Calculated properties

According to HSE06, CaTcF6 [R-3] has a theoretical minimum vertical gap between the valence and conduction bands of 4.54 eV.
According to HSE06, FrSm2CuS4 [Cmcm] (remark: 4f levels left out) has a theoretical minimum vertical gap between the valence and conduction bands of 1.84 eV, a theoretical band gap including spin-orbit coupling of 1.79 eV and a theoretical min. direct gap (incl. SOC) of 1.82 eV.
At the HSE06 level, AuLaOTe [Cmme, orthorhombic] shows a theoretical minimum vertical gap between the valence and conduction bands of 1.83 eV, a theoretical band gap including spin-orbit coupling of 1.00 eV and a theoretical min. direct gap (incl. SOC) of 1.67 eV.
At the HSE06 level, Ga2GeS4 [Cccm, orthorhombic] shows a theoretical minimum vertical gap between the valence and conduction bands of 2.89 eV and a theoretical band gap including spin-orbit coupling of 2.78 eV.
At the HSE06 level, PuCaK2O6 [Fm-3m, cubic] shows a theoretical minimum vertical gap between the valence and conduction bands of 2.45 eV, a theoretical band gap including spin-orbit coupling of 2.09 eV and a theoretical min. direct gap (incl. SOC) of 2.10 eV.
According to HSE06, CaCo2O10P2 [Fddd, orthorhombic] has a theoretical minimum vertical gap between the valence and conduction bands of 1.54 eV.
At the HSE06 level, GaAsO4 [Cmcm] shows a theoretical minimum vertical gap between the valence and conduction bands of 4.13 eV and a theoretical band gap including spin-orbit coupling of 4.02 eV.
According to HSE06, CaSn2S5 [P-1] has a theoretical minimum vertical gap between the valence and conduction bands of 1.75 eV, a theoretical band gap including spin-orbit coupling of 1.73 eV and a theoretical min. direct gap (incl. SOC) of 1.75 eV.
At the HSE06 level, Ag2SrGeSeS3 [P1, triclinic] shows a theoretical minimum vertical gap between the valence and conduction bands of 1.46 eV and a theoretical band gap including spin-orbit coupling of 1.25 eV.
According to r2SCAN, SnOsTaLi [F-43m, cubic] has a theoretical minimum vertical gap between the valence and conduction bands of 1.77 eV and a theoretical band gap including spin-orbit coupling of 0.76 eV.
According to HSE06, HoNa3I6 [C2, monoclinic] (remark: 4f levels left out) has a theoretical minimum vertical gap between the valence and conduction bands of 4.41 eV, a theoretical band gap including spin-orbit coupling of 3.99 eV and a theoretical min. direct gap (incl. SOC) of 4.23 eV.
According to HSE06, Ba2PdO6H6 [P21/c, monoclinic] has a theoretical minimum vertical gap between the valence and conduction bands of 4.29 eV and a theoretical band gap including spin-orbit coupling of 4.15 eV.
At the r2SCAN+rVV10 level, Mn2SCl2 [P-3m1, trigonal] shows a theoretical minimum vertical gap between the valence and conduction bands of 2.62 eV.
According to HSE06, Np2Li3NaS6 [C2/m, monoclinic] has a theoretical minimum vertical gap between the valence and conduction bands of 2.10 eV.
At the HSE06 level, ZnTlRbBr4 [P21/m, monoclinic] shows a theoretical minimum vertical gap between the valence and conduction bands of 4.85 eV, a theoretical band gap including spin-orbit coupling of 4.49 eV and a theoretical min. direct gap (incl. SOC) of 4.52 eV.
According to r2SCAN+U+rVV10, VCdBr4 [C2/m, monoclinic] has a theoretical minimum vertical gap between the valence and conduction bands of 2.50 eV.